Calculated properties

| crystal | symmetry | case | theory | ionisation energy [eV] |
|---|---|---|---|---|
| Pb<sub>4</sub>SnSeTe<sub>4</sub> | I4mm | (110) face, 6.4 Å thick film | r2SCAN | 4.39 |
| Ag<sub>2</sub>MnCr<sub>2</sub>S<sub>6</sub> | C2/m | (010) face, 10.2 Å thick film | r2SCAN+rVV10 | 5.45 |
| B<sub>2</sub>S<sub>2</sub>O<sub>9</sub> | C2 | two-dimensional crystal, 1 monolayer | SOGGA | 9.48 |
| Ta2S3 | P21/m | (110) surface, 11.4 Å film | GAM | 3.48 |